Calculated properties

crystal	system	functional	remark	result
a free-standing (10-10) film of 6 cation layers cut from wurtzite (P63mc) AlN	2×1 cell, with 2 HF taken up on each face per 31 Å² cell	one-shot HSE06 on r²SCAN+rVV10 orbitals and geometries	not checked against measurements; sensitive to the arrangement of H	ionisation energy change ΔIE from the bare film (bulk band-edge reference, two-face average) 2.23 eV
reaction C₂H₂* + O* → CHC* + OH* on the Rh(211) surface	-	optB88-vdW//rev-vdW-DF2	not checked against measurements	reaction energy E_rxn, non-interacting separate adsorbates -0.50 eV